Computed values

Formula & Space group & Case & Theory & Result \\
\hline
C10F4N4S4 & P2_1/c & on the lattice of C10H4N4S4 & r2SCAN+D3(BJ) & computed min. direct gap 1.571 eV \\
NaHSe & P21/m & +2.25% shear strain between [001] and [010] & HSE06 hybrid DFT & computed min. direct gap 3.477 eV; directionally averaged hole effective mass (harmonic mean) 0.699 m_0; E_strained − E_unstrained 0.182 meV/atom; shear stress τ 0.133 GPa \\
C10H12P2O8S2 & P-1 & - & HISS & computed min. direct gap 4.547 eV \\
KTlBr2 & R-3m & - & HSE06 hybrid DFT & computed min. direct gap 4.192 eV; arithmetic mean of the Voigt and Reuss shear moduli 7.17 GPa; VRH Young's modulus 18.72 GPa; C11 24.90 GPa; C12 9.81 GPa; C13 13.26 GPa \\